compound; case; functional; net spin on the atom (in its Voronoi cell) [electrons]; net s spin on the atom (in its PAW sphere) [electrons]; net p spin on the atom (in its PAW sphere) [electrons]; net d spin on the atom (in its PAW sphere) [electrons]
Si-I; defect pair of a lattice vacancy and a substitutional Te dopant (VSi–TeSi), charge -1, spin 1/2, about Cs symmetry, nucleus: Si with 4 Si at 2.36 to 2.37 Å, 6.15 Å from the atom with the most spin, mean of 2 alike; HSE06; 0.013; 0.001; 0.005; 0.001